Calculated properties

r²SCAN+rVV10 run on NH2/OH/NH-terminated amorphous Si2N2O (1.7, 3.4 and 3.4 groups/nm², respectively), reaction O-H* + Ru(PhEt)(Et-chd) → O-Ru(PhEt)(Et-chd·H)* (Ru(PhEt)(Et-chd) = (1-ethyl-1,4-cyclohexadiene)(ethylbenzene)ruthenium), surface cell area 1.18 nm² (remark: not checked against measurements; its edge-sharing tetrahedra may be unusually reactive; one patch of a glass that a learned potential made; the slab has a lower form) finished: ΔE, separated reactants → adsorbed products = -0.53 eV